Calculated properties

Compound & Symmetry & Theory & La 5d projected DOS at the Fermi level (states/eV per La atom) & La 4f projected DOS at the Fermi level (states/eV per La atom) & Y 4d projected DOS at the Fermi level (states/eV per Y atom) & O 2p projected DOS at the Fermi level (states/eV per O atom) \\
\hline
La2YO3 & P-3m1 & r²SCAN & 0.92 & 0.21 & 0.29 & 0.070 \\